DFT results

HfNbCrN3 (P3m1), -1% uniaxial strain along [0001] / SevenNet-l3i5 (machine-learned potential) / total energy per atom referenced to zero strain 0.325 meV/atom / uniaxial stress (tension positive) -0.996 GPa
HfZr₂TiO₈ (I-4, #82), +1.5% biaxial strain in the (110) plane / DFT (PBE) / calculated minimum direct band gap 3.447 eV